Computed values

Compound & Space group & Theory & Density [g/cm3] & Average nearest-neighbor distance [angstrom] & Lattice constant a [angstrom] & Unit-cell edge length c [angstrom] & Average nearest-neighbor distance at the 6-coordinate Na site [angstrom] \\
\hline
NaCO3 & R-3c & r2SCAN & 2.207 & 1.490 & 4.986 & 17.40 & 2.383 \\